First-principles data

With DFT-r2SCAN, we obtain for a Hf dopant on a Zr site (Hf$_{Zr}$) in ZrAu$_2$Al (Fm$\bar{3}$m) (substitution level 1/8) a lattice constant a of 6.606 Å, an avg. dopant–NN distance (8 neighbors) of 2.816 Å and a ΔV/V (per-atom volumes) of -0.193 %.
Calculations on MgLa$_2$InN (P4/mmm) with DFT-r2SCAN yield a lattice constant a of 5.166 Å and a c of 4.504 Å.
With DFT-r2SCAN, we obtain for Ca6Pt5Au (Immm) a lattice constant a of 4.934 Å, a lattice parameter b of 6.978 Å and a c of 14.81 Å.
With DFT-r2SCAN, we obtain for MgHf$_5$Ir$_6$ (Immm) a lattice constant a of 4.372 Å, a lattice parameter b of 7.089 Å, a c of 13.13 Å, a calculated density of 16.89 g/cm3, a nearest-neighbor distance averaged over all atoms of 2.788 Å and a shortest interatomic contact of 2.767 Å.
Calculations on a C dopant on a N site (C$_{N}$) (next to 1 Y and 5 Zr) in YZr$_2$N$_3$ (I4/mmm) (substitution level 1/15) with DFT-r2SCAN yield a lattice constant a of 3.317 Å, a c of 14.05 Å, an avg. dopant–NN distance (6 neighbors) of 2.318 Å and a ΔV/V (per-atom volumes) of 0.645 %.
With DFT-r2SCAN, we obtain for Sc$_2$SnAs (R$\bar{3}$m) a lattice constant a of 3.787 Å and a c of 21.96 Å.
With DFT-HSE06, we obtain for Ag$_2$HgBr$_4$ (Fmm2) a lattice constant a of 8.911 Å, a lattice parameter b of 8.906 Å, a c of 12.15 Å, a calculated density of 5.071 g/cm3, a nearest-neighbor distance averaged over all atoms of 2.676 Å and a mean nearest-neighbour (NN) distance of mercury for a coordination number of 4 of 2.657 Å.
With DFT-PBEsol, we obtain for a Pb dopant on a Mg site (Pb$_{Mg}$) (site 2 of 2) in Mg$_3$V$_2$O$_8$ (Cmce) (substitution level 1/6) a lattice constant a of 6.251 Å, a lattice parameter b of 11.77 Å, a c of 8.370 Å, an avg. dopant–NN distance (6 neighbors) of 2.412 Å and a ΔV/V (per-atom volumes) of 7.431 %.
Calculations on Sc$_2$TiVO$_6$ (R3) with DFT-r2SCAN (remark: not the ground state) yield a lattice constant a of 5.208 Å and a c of 14.01 Å.
With r2SCAN+D3(BJ), we obtain for a Bi dopant on a S site (Bi$_{S}$) (next to 3 Sn) in VSn$_3$S$_4$Se$_4$ (P2/m) (substitution level 1/8) a lattice constant a of 6.383 Å, a lattice parameter b of 3.762 Å, a c of 12.19 Å, an avg. dopant–NN distance (3 neighbors) of 2.903 Å and a ΔV/V (per-atom volumes) of 3.660 %.
With DFT-PBEsol, we obtain for Sb substituting for Sc in ScTaN2 (P63/mmc) (1 in 8) a lattice constant a of 3.063 Å, a c of 10.63 Å, an avg. dopant–NN distance (6 neighbors) of 2.288 Å and a ΔV/V (per-atom volumes) of 2.079 %.
With DFT-r2SCAN, we obtain for a Ta dopant on a W site (Ta$_{W}$) in ZnWN$_2$ (P6$_3$mc) (substitution level 1/8) a lattice constant a of 2.941 Å, a c of 11.44 Å, an avg. dopant–NN distance (6 neighbors) of 2.139 Å and a ΔV/V (per-atom volumes) of 0.835 %.
With DFT-r2SCAN, we obtain for Ta$_2$RhNi$_8$ (P$\bar{1}$) a lattice constant a of 3.627 Å, a lattice parameter b of 5.672 Å, a c of 6.828 Å, a calculated density of 11.82 g/cm3, a nearest-neighbor distance averaged over all atoms of 2.493 Å and a mean nearest-neighbour (NN) distance of rhodium for a coordination number of 12 of 2.598 Å.
With DFT-r2SCAN, we obtain for TiAu$_8$ (I4/mmm) a lattice constant a of 8.892 Å and a c of 3.959 Å.
With DFT-r2SCAN, we obtain for Al2NAs (Pmn21) a lattice constant a of 3.481 Å, a lattice parameter b of 6.331 Å, a c of 5.606 Å, a calculated density of 3.841 g/cm3, a nearest-neighbor distance averaged over all atoms of 2.038 Å and a mean nearest-neighbour (NN) distance of arsenic for a coordination number of 4 of 2.384 Å.
With DFT-r2SCAN, we obtain for a 2D form of TaSn$_3$S$_6$Se$_2$ a lattice constant a of 3.634 Å, a lattice parameter b of 13.03 Å and a vertical distance between the top and bottom atoms of 3.176 Å.